[r²SCAN+rVV10] unsupported (001) nanosheet comprising 6 cationic layers of orthorhombic Pca21-ZrO2, polar axis c, 1×2 cell, 2 OH⁻ on the positive face and 2 H⁺ on the negative face, doped with 1 La for Zr plus 1 interstitial H per 53 Å² cell, dopants in the outermost cation layer at the positive face (remark: not checked against measurements): average ECN of La = 5.3, average La–ligand distance in the first coordination shell = 2.423 Å, average q_Bader(La) = 2.17 e, smallest La-to-H distance r_min = 3.25 Å, change in bond vectors far from the dopant atoms (mean) = 0.01 Å